Calculated properties

When the reaction Ru(CH2CHCHCH2)(PhEt)* → Ru(CH2CHCHCH2)* + PhEt* on Ru(0001) precovered with 3.8 NH per nm² (1.59 nm² cell, PhEt: ethylbenzene) is calculated with harmonic transition-state theory on RPBE//rev-vdW-DF2 (remark: may be too fast, as any rise to the separated fragments isn't counted), the log10(sr) at 300 °C, with sr the reactive sticking coefficient without blocking by the layer is -13.8.